DFT results

Formula	Space group	Case	Theory	Remark	Result	experimental value
orthorhombic CoVSi(010)	#62	8.8 Å thick film	r²SCAN	-	calculated band gap 0.00 eV	-
rhombohedral Ca2Si3C	#155	neutral C vacancy defect, 24-site supercell	GGA-PBE	-	mean outward shift of the defect site's first shell of neighbours 0.255 Å; largest shift of a host atom 0.593 Å	-
trigonal PbGeC2	#156	-	GGA-PBE	-	volume 15.4 Å³/atom	-
As2Te3	-	atomically thin sheet	GGA-PBEsol	-	electron affinity 4.15 eV	-
hP12-WB2	#194	O on the B site (site 3 of 3), site fraction 1/32	r²SCAN	-	lattice constant a 3.013 Å; lattice constant c 14.13 Å; mean distance from the doped site to its 3 nearest neighbours 1.790 Å; change in volume per atom 1.122 %	-
alpha-PbO2-type TiO2(001)	-	9.8 Å thick film	PET-OMat-S+D3(BJ) (machine-learned potential)	-	surface energy 1.36 J/m2	TiO2 (rutile, P42/mnm): mean surface energy 2.2 J/m² (anhydrous surface)
VSnS3Se	Cm	sheet, 2 layers	PBE+D3(BJ)	-	mean distance to the nearest neighbour 2.424 Å; height between the outermost atoms 8.762 Å; mean spacing of the layers 5.651 Å	-
trigonal ordered Sc0.5In0.5N	#156	-	GGA-PBEsol	-	electron effective mass 0.20 m_e	-
C54 TiSi2(100)	#70	7.2 Å thick film	PET-OMAD-S (machine-learned potential)	-	surface energy 2.28 J/m2	-
monoclinic In2GeSiO7	#8	H on the O site (site 3 of 5), site fraction 1/21	GGA-PBEsol	-	substitution energy 4.71 eV	-
wurtzite InN	P63mc	(11-20) surface, 7.1 Å film	GGA-PBE	-	calculated band gap 0.65 eV	bulk InN (P63mc): band gap 0.68 eV (300 K, direct)
tetragonal ordered Ga0.8Al0.2P	#119	-	GGA-PBE	-	lattice constant a 3.895 Å; lattice constant c 27.48 Å; density 3.672 g/cm³; mean distance to the nearest neighbour 2.382 Å; shortest distance between two atoms 2.379 Å	-
tetragonal WSi2(001)	-	15.6 Å thick film	GGA-PBE	-	density of states within about 0.2 eV of the Fermi level 0.387 states/eV per atom	-
monoclinic Al3PAsSb	#8	neutral P-on-Sb antisite, 36-site supercell	GGA-PBEsol	-	mean outward shift of the defect site's first shell of neighbours -0.206 Å; largest shift of a host atom 0.224 Å	-
Ru3Co4	C2/m	-	PET-OMat-S (machine-learned potential)	-	formation energy 0.17 eV/atom	-
orthorhombic ordered Sc0.25Al0.75N	#25	Sn on the Al site (site 2 of 2), site fraction 1/12	GGA-PBE	-	substitution energy 4.51 eV	-
rhombohedral PbAs2Se2Te2	#166	atomically thin sheet, 2L	LDA	-	electron affinity 4.85 eV	-
hexagonal Al5Mo	#182	-	optB88-vdW	-	density of states within about 0.4 eV of the Fermi level 0.199 states/eV per atom	-
cubic BaF2	#225	-	HSE06	-	calculated smallest direct gap 8.640 eV	smallest direct gap 11.0 eV (fluorite, single crystal, Γ15-Γ1 interband transition, above exciton peak, reflection spectra)
cubic ordered Hf0.25Zr0.75N	#221	-	r²SCAN	-	calculated band gap 0.00 eV	-
monoclinic AlGaS3(010)	#12	7.2 Å thick film	HSE06@PBE	-	calculated smallest direct gap 2.110 eV	-
GeSiO4	P21	(001) surface, 21.4 Å film	GGA-PBE	-	electron affinity 5.50 eV	-
beta-Sn(001)	-	4.0 Å thick film	r²SCAN+rVV10	doubtful: it includes the strain energy of another functional's geometry	surface energy 0.67 J/m2	Sn (I41/amd): mean surface energy 0.673 J/m² (at melting point, in vacuum, zero creep)
NiCu3Al4	P4/mmm	In substituting for Al (14-fold site), 25% In	GGA-PBEsol	-	lattice constant a 3.023 Å; lattice constant c 11.76 Å; mean distance from the doped site to its 14 nearest neighbours 2.878 Å; change in volume per atom 6.928 %	-
Li2CdSnGe2	R3m	neutral Li vacancy (10-fold site), 24-atom cell	GGA-PBEsol	-	density of states within about 0.4 eV of the Fermi level 0.189 states/eV per atom	-
trigonal SrGe2	#164	neutral Sr self-interstitial, in the germanium-rich limit, using a cell of 27 atoms	PET-OMAD-S (machine-learned potential)	-	formation energy 4.27 eV	-
WZrC2	-	(11-20) slab, ~9 Å thick, indexed on the ordered crystal's axes, outermost W replaced by Mo	GGA-PBE	-	calculated band gap 0.00 eV	-
orthorhombic K2SbNbO6	#25	neutral O vacancy defect (site 5 of 5), 40-site supercell	r²SCAN	-	mean outward shift of the defect site's first shell of neighbours 0.000 Å; largest shift of a host atom 0.041 Å	-
diaspore-type ScHO2(010)	-	6.5 Å thick film	LDA	-	ionization potential 6.58 eV	-
rhombohedral InTe	#160	atomically thin sheet, thickness 1 layer	PBEsol+D3(BJ)	-	electron affinity 3.95 eV	-
orthorhombic AlGaInAs3	#44	-	WC	-	electron effective mass 0.04 m_e	-
cubic Ir7Sc4Si6	#229	Ti on the Sc site, site fraction 1/8	r²SCAN	-	density of states within about 0.4 eV of the Fermi level 0.405 states/eV per atom	-